DFT results

## Cu₂HgSiTe₃Se (space group No. 8)
r²SCAN results
magnetization M: 0.00 μB per atom

## Sr₂Ag₆In (space group No. 164), compare: mixture
GGA-PBEsol results
E_g (PBEsol): 0.00 eV

## LiTaN₂ (space group No. 166)
r²SCAN results
computed min. direct gap: 2.26 eV

## SrSc₄Pt₅ (space group No. 123)
r²SCAN results
magnetization M: 0.00 μB per atom

## (110)-oriented TmHfN₂ surface (space group No. 123)
r²SCAN results
surface energy per unit area: 1.40 J/m²

## stannite Cu₂MgSnS₄
r2SCAN+rVV10 results
bulk elastic modulus: 74 GPa

## VAg₂₀Au₁₅ (space group No. 25)
r²SCAN results
ρ_calc: 13.74 g/cm3
E_hull (compound itself excluded from the hull): 35 meV/atom
cohesive energy per atom: 3.19 eV atom⁻¹
electronic density of states at the Fermi level N(E_F): 0.25 per eV per atom

## SrCu₂GeS₄ (space group No. 154)
r²SCAN results
formation energy: -0.95 eV atom⁻¹

## Ta₃Te₂ (space group No. 139)
r2SCAN+D4 results
elongation of the Wulff polyhedron: 1
flatness of the equilibrium crystal shape: 5.09
proportion of the equilibrium particle surface occupied by the dominant facet type: 70 %
Wulff-averaged surface energy: 0.43 J/m²
E_f of a 5 nm nanoparticle: -0.172 eV atom⁻¹
sphericity of the Wulff shape: 0.62

## 1T-CrTe₂
vdW-DF-cx results
formation energy: -0.17 eV atom⁻¹

## K₂(NO₂)(NO₃) (space group No. 8)
r2SCAN+rVV10 results
ρ_calc: 2.24 g/cm3
E_hull (compound itself excluded from the hull): 25 meV/atom
cohesive energy per atom: 3.91 eV atom⁻¹

## BaCu₂SiS₄ (space group No. 152)
r²SCAN results
electron effective mass m*: 0.29 m_0

## SmHO (space group F-43m)
r²SCAN results
formation energy: -2.42 eV atom⁻¹

## Bi₂TeO₆ (space group No. 64)
r2SCAN+rVV10 results
ρ_calc: 8.94 g/cm3
E_hull (compound itself excluded from the hull): 10 meV/atom
cohesive energy per atom: 4.08 eV atom⁻¹

## Sr3SnO5 (space group I4/mcm)
G0W0@r2SCAN results
computed G₀W₀ quasiparticle band gap: 3.45 eV

## Ba(SCN)₂ (space group No. 15)
r²SCAN results
formation energy: -0.59 eV atom⁻¹

## LiZn₂GaSe₄ (space group No. 121)
HSE results
computed min. direct gap: 2.81 eV
computed band gap with SOC: 2.69 eV

## (100)-oriented perovskite GdScO₃ surface
r²SCAN results
surface energy per unit area: 1.37 J/m²

## Co₂AlO₄ (space group No. 74)
r²SCAN results
ρ_calc: 5.28 g/cm3
E_hull (compound itself excluded from the hull): 0 meV/atom
cohesive energy per atom: 5.51 eV atom⁻¹

## (115)-oriented HfNi₁₅Ge₄ surface (space group No. 123)
r²SCAN results
H₂O adsorption energy (r2SCAN): -1.04 eV
NH₃ adsorption energy (r2SCAN): -1.28 eV
r2SCAN adsorption energy difference (H₂O minus NH₃): 0.238 eV

## Tl3TaSe2S2 (space group P-421m), (110) surface, against: GaAs
HSE06, as a correction to r2SCAN+rVV10 results
remark: the crystal distorts in a learned potential
HSE06-calculated ionization energy (IE): 5.73 eV
HSE06 electron affinity: 2.75 eV

## Y2Rh3Sn5 (space group Cmc21), neutral Y vacancy
r²SCAN results
total magnetic moment difference (cell with one vacancy minus perfect cell): 0.00 Bohr magnetons

## (110)-oriented Rh₅Al₂As surface (space group No. 55)
r²SCAN results
surface energy per unit area: 1.99 J/m²

## (101̄0)-oriented Ti₄AlC₃ surface (space group No. 194)
GGA-PBEsol results
work function: 4.02 eV